First-principles data

compound  symmetry  system  functional  volume [Å³/atom]
hexagonal CaCu5  P6/mmm  +0.5% equibiaxial strain in (11-20)  DFT-PBEsol  14.5
orthorhombic CoPdNi2  Pmm2  -1.2% equibiaxial strain in (010)  DFT-PBEsol  11.4
PtIrGeSi  Pmn21  -1% uniaxial strain along [010]  DFT-PBEsol  15.0
Pt2MnGa  Fm-3m  -  DFT-PBE  15.0